First-principles data

Q: What does PBEsol give for CaBrCl (P2/m) (-2.4% isotropic strain within the (001) plane) (remark: doubtful)?
A: The lattice strain perpendicular to the (001) planes is 2.415 %.

Task: estimate the PBE result for kesterite-type Cu2ZnSnSe4 (-1% isotropic strain within the (001) plane).
Answer: lattice strain perpendicular to the (001) planes 1.219 %

Q: What does r2SCAN give for SrCu2Sb2 (P4/nmm) (+0.5% isotropic strain within the (001) plane)?
A: The lattice strain perpendicular to the (001) planes is -0.518 %.

Q: What does PBE give for anti-Ruddlesden-Popper Sr4P2O (I4/mmm) (+3% biaxial strain in the (001) plane)?
A: The lattice strain perpendicular to the (001) planes is -1.479 %.

Q: What does PBEsol give for Fe13Mn3 (P4/mmm) (+1.5% biaxial strain in the (001) plane)?
A: The lattice strain perpendicular to the (001) planes is -1.535 %.

Q: What does r2SCAN give for AlPO4 (I-4) (-0.75% biaxial strain in the (001) plane)?
A: The lattice strain perpendicular to the (001) planes is 0.344 %.

Task: estimate the PBEsol result for CuBS2 (I-42d) (-0.5% isotropic strain within the (001) plane) (remark: doubtful).
Answer: lattice strain perpendicular to the (001) planes 0.540 %

Q: What does r2SCAN give for Re3Ir (I4/mmm) (-1% biaxial strain in the (001) plane)?
A: The lattice strain perpendicular to the (001) planes is 0.847 %.

Q: What does PBE give for Y2RhZn (P4/mmm) (-1.5% isotropic strain within the (001) plane)?
A: The lattice strain perpendicular to the (001) planes is 1.834 %.

Q: What does PBE give for beta-cristobalite SiO2 (I-42d) (-0.5% biaxial strain in the (001) plane)?
A: The lattice strain perpendicular to the (001) planes is 0.198 %.

Q: What does LDA give for NaBiTi2O6 (P4mm) (+1.5% isotropic strain within the (001) plane)?
A: The lattice strain perpendicular to the (001) planes is -2.086 %.

Task: estimate the PBE result for Ni7Au (P4/mmm) (-1.5% isotropic strain within the (001) plane).
Answer: lattice strain perpendicular to the (001) planes 1.978 %